Calculated properties

PBEsol on r²SCAN geometries gives an Al-on-Si substitution in RhSi (No. 62) (element-rich limits at μi = μi(pure element) or where a vacancy formation energy reaches zero, other compounds neglected) (remark: not checked against measurements) a heat of solution of bulk aluminum at the Rh-rich limit of -1.45 eV and a heat of solution of bulk aluminum at the Si-rich limit of 0.32 eV.
RPBE on r²SCAN geometries predicts that an Si atom dissolved interstitially in amorphous Hf41Si11N48 (inserted into the largest voids, then relaxed, average over sites) (remark: not checked against measurements; a learned potential made the glass) has a solution energy with respect to elemental bulk Si of 0.95 eV.